First-principles data

We ran r2SCAN+rVV10 on a surface In atom (bonded to 5 O, and to O of the adsorbate; 1.3 Å below the adsorbate-free surface's top heavy atom; one of 3 alike) beside the adsorbed product of the step OH* + H2O2 → OOH* + H2O on hydroxylated cubic bixbyite In$_2$O$_3$(111) (3.4 bridging OH/nm²) (coverage 0.56 per nm²) (remark: the product may have lower forms) and found that its shortest In–O bond length is 2.09 Å, its longest In–O bond length is 2.30 Å and its In–O bond length to the adsorbate is 2.29 Å.